First-principles data

Task: estimate the rVV10 result for monoclinic PtTeI<sub>2</sub> in P2<sub>1</sub>/m, #11.
Answer: electron effective mass m* 0.33 m_0

Task: estimate the PBEsol result for K2NaOBr in P4/mmm.
Answer: electron effective mass m* 0.34 m_0

Task: estimate the TASK result for monoclinic Tl<sub>2</sub>HfBr<sub>2</sub>I<sub>4</sub> in C2/m, #12.
Answer: electron effective mass m* 1.28 m_0

Task: estimate the TM result for InAl7N5P3 in Pm (remark: doubtful: the gap is so narrow that the bands may be inverted).
Answer: electron effective mass m* 0.30 m_0

Task: estimate the PBEsol result for triclinic Mg<sub>4</sub>Cd<sub>2</sub>Te<sub>5</sub>Se in P1, #1.
Answer: electron effective mass m* 0.15 m_0

Task: estimate the LDA result for orthorhombic Cd<sub>2</sub>Zn<sub>2</sub>SSe<sub>3</sub> in Amm2, #38.
Answer: electron effective mass m* 0.06 m_0

Q: What does PBEsol give for rhombohedral YIn<sub>3</sub>GaN<sub>5</sub> in R3m, #160 (remark: doubtful: the gap is so narrow that the bands may be inverted)?
A: The electron effective mass m* is 0.07 m_0.

Q: What does r2SCAN give for monoclinic Cu<sub>2</sub>Ga<sub>2</sub>STe<sub>3</sub> in C2, #5?
A: The electron effective mass m* is 0.10 m_0.

Q: What does PBEsol give for monoclinic Ac<sub>4</sub>N<sub>2</sub>Se<sub>2</sub>O in Cm, #8 (remark: doubtful)?
A: The electron effective mass m* is 0.89 m_0.

Task: estimate the LMBJ result for tetragonal Sr<sub>2</sub>SH<sub>2</sub> in I4/mmm, #139.
Answer: electron effective mass m* 0.61 m_0

Task: estimate the PBEsol result for triclinic CsNbOBrCl<sub>3</sub> in P1, #1 (remark: doubtful).
Answer: electron effective mass m* 2.44 m_0

Task: estimate the PBEsol result for monoclinic RbKCaPbO<sub>4</sub> in P2/m, #10.
Answer: electron effective mass m* 0.33 m_0

Task: estimate the PBEsol result for monoclinic YLuTi<sub>2</sub>N<sub>2</sub>O<sub>4</sub> in C2, #5.
Answer: electron effective mass m* 0.76 m_0

Q: What does r²SCAN+D3(BJ) give for trigonal GeGaAsSe in P3m1, #156 (remark: doubtful)?
A: The electron effective mass m* is 0.25 m_0.

Task: estimate the r2SCAN result for rhombohedral KYIn<sub>2</sub>Br<sub>6</sub> in R3, #146.
Answer: electron effective mass m* 1.59 m_0

Task: estimate the rVV10 result for ZnPSeS2 in C2/m.
Answer: electron effective mass m* 0.20 m_0

Q: What does rev-vdW-DF2 give for Au2CaSnSe2Te2 in C2 (remark: doubtful: it relaxed to a cell whose proportions differ from the given one's by over 8%)?
A: The electron effective mass m* is 0.33 m_0.

Q: What does MS2 give for BaSrAuAs in F-43m?
A: The electron effective mass m* is 0.14 m_0.

Task: estimate the rev-vdW-DF2 result for rhombohedral RaIn<sub>2</sub>Br<sub>6</sub> in R3, #146.
Answer: electron effective mass m* 1.00 m_0

Q: What does PBEsol give for orthorhombic In<sub>5</sub>AlP<sub>6</sub> in Pmm2, #25?
A: The electron effective mass m* is 0.08 m_0.

Task: estimate the PBEsol result for orthorhombic TiSi<sub>2</sub>C<sub>3</sub> in Pmm2, #25 (remark: doubtful: two programs disagree under PBEsol).
Answer: electron effective mass m* 0.52 m_0

Q: What does HSE06 give for orthorhombic Mg<sub>2</sub>SnZnO<sub>4</sub> in Pmm2, #25?
A: The electron effective mass m* is 0.36 m_0.

Q: What does PBEsol give for rhombohedral magnesium hafnate in R-3, #148 (remark: doubtful)?
A: The electron effective mass m* is 2.00 m_0.

Q: What does PBEsol give for triclinic Ba<sub>4</sub>As<sub>9</sub>P<sub>3</sub> in P1, #1?
A: The electron effective mass m* is 0.60 m_0.

Task: estimate the r²SCAN+SOC result for tetragonal KTlH<sub>2</sub>Cl<sub>4</sub> in I422, #97.
Answer: electron effective mass m* 0.89 m_0

Q: What does HSE06 give for orthorhombic In<sub>5</sub>NP<sub>3</sub>As in Imm2, #44?
A: The electron effective mass m* is 0.05 m_0.

Task: estimate the rSCAN result for monoclinic NaAlTe<sub>2</sub> in C2, #5.
Answer: electron effective mass m* 0.83 m_0

Task: estimate the HSE06+D3(BJ) result for monoclinic In<sub>5</sub>GaSe<sub>6</sub> in Cm, #8.
Answer: electron effective mass m* 0.18 m_0

Task: estimate the HSE06 result for tetragonal Ag<sub>2</sub>ZnPbS<sub>4</sub> in I-4, #82.
Answer: electron effective mass m* 0.13 m_0

Q: What does BEEF-vdW give for In2GaAl3Sb6 in C222?
A: The electron effective mass m* is 0.04 m_0.

Q: What does vdW-DF3-opt1 give for KCs4CuO2Se in P4/mmm?
A: The electron effective mass m* is 0.47 m_0.

Task: estimate the r²SCAN+D3(BJ) result for Si4Se7S in P3m1.
Answer: electron effective mass m* 0.38 m_0